amorphous Si$_{3}$N$_{4}$ film surface (4.3 NH$_{2}$/nm² and 4.3 NH/nm²) against amorphous SiO$_{2}$ film surface (4.1 OH/nm²), initial uptake of HfCl4 after the inhibitor acetylacetone (enol) (100 Pa; a full layer wherever it stays), P$_{prec}$ = 10 Pa by transition-state theory on ωB97M-V//r²SCAN+rVV10 (no better than guessing on published processes) (remark: r2SCAN+rVV10 missed its lab check on sticking probabilities; first steps on ideal surfaces, not a film's selectivity; one patch of a glass that a learned potential made; the slab has a lower form; this approach missed its lab check on selectivity; uptake on Si3N4 may be too high) → log10 of the uptake rate on Si3N4 over that on SiO2 (150 °C) 0.0, log10 of the uptake rate on Si3N4 over that on SiO2 (250 °C) 0.0, log10 of the uptake rate on Si3N4 over that on SiO2 (350 °C) 0.0